Simulation summary

## MoSn₂O₆ (space group P4₂/mnm, No. 136)
DFT-PBEsol results
remark: doubtful
V/N: 12.0 Å³ per atom

## CaMnRuSi2 (space group I-4m2)
DFT-PBEsol results
V/N: 16.2 Å³ per atom

## Pt3Sn4 (space group C2/m)
r2SCAN+SOC results
V/N: 20.8 Å³ per atom

## arsenopyrite-type FeAsSe
hybrid DFT (HSE06) results
V/N: 15.6 Å³ per atom